Calculated properties

Q: What does r2SCAN molecular dynamics give for the recoil ejection of SiI from the surface of Si(100)-(2×1), with one H on each dimer atom, then modified (H replaced by I: 0.8 per nm²) (kick along the outward normal to the group SiI as a whole, which has 3 Si-Si bonds to the surface and whose Si lies 2.29 Å below the highest atom, 1.18 nm² cell at 0 K, one trajectory after a recoil of 33.0 eV)?
A: The maximum substrate atom displacement at the moment of SiI escape is 1.09 Å.

Task: estimate the r2SCAN molecular dynamics result for the recoil ejection of CuI from the surface of pristine Cu(111) after an uptake of 1.5 I atoms nm⁻² (kick along the outward normal to the group CuI as a whole with ligands that it shared with its neighbours, which has 9 Cu-Cu and 2 I-Cu bonds to the surface and whose Cu lies 2.22 Å below the highest atom, 0.66 nm² cell at 0 K, one trajectory after a recoil of 5.343 eV).
Answer: maximum substrate atom displacement at the moment of CuI escape 0.18 Å

Task: estimate the r2SCAN molecular dynamics result for the recoil ejection of MoS from the surface of pristine Mo(110) after an uptake of 7.2 S atoms nm⁻² (kick along the outward normal to the group MoS as a whole with ligands that it shared with its neighbours, which has 10 Mo-Mo, 1 Mo-S and 3 S-Mo bonds to the surface and whose Mo lies 1.72 Å below the highest atom, 0.84 nm² cell at 0 K, one trajectory after a recoil of 11.58 eV).
Answer: maximum substrate atom displacement at the moment of MoS escape 0.61 Å

Task: estimate the r2SCAN molecular dynamics result for the recoil ejection of WCl from the surface of pristine W(110) after an uptake of 10.6 Cl atoms nm⁻² (kick along the outward normal to the group WCl as a whole, which has 10 W-W bonds to the surface and whose W lies 2.38 Å below the highest atom, 0.85 nm² cell at 0 K, one trajectory after a recoil of 10.86 eV).
Answer: maximum substrate atom displacement at the moment of WCl escape 0.82 Å

Task: estimate the r2SCAN molecular dynamics result for the recoil ejection of RuCl from the surface of initially bare Ru(0001), then modified (added Cl: 1.3 per nm²) (kick along the outward normal to the group fragment of 1 Ru and 1 Cl as a whole with ligands that it shared with its neighbours, which has 9 Ru-Ru and 2 Cl-Ru bonds to the surface and whose Ru lies 1.95 Å below the highest atom, 0.76 nm² cell at 0 K, one trajectory after a recoil of 8.844 eV).
Answer: largest displacement in the slab (as the fragment of 1 Ru and 1 Cl comes clear) 0.12 Å